Calculated properties

At the r2SCANh, with r2SCAN's spin-orbit correction level, TlCu12In6Al5S24 (C2) (light: sun, lifetime: 1, gap: own, bands: semilocal) shows a computed band gap in the cell of 1.49 eV.

According to HSE06, with r2SCAN's spin-orbit correction, Cu2CdGe3S8 (P-4, No. 81) (light: sun, lifetime: 1, gap: HSE06, bands: semilocal) has a computed band gap in the cell of 2.28 eV.